trigonal CV₂ [P3̄m1] (+1% strain applied along the [0001] axis) was studied in PET-OMat-S (machine-learned potential) (remark: without LO-TO splitting), where its highest phonon wavenumber at q = 0 (without LO–TO splitting) equals 661 cm⁻¹.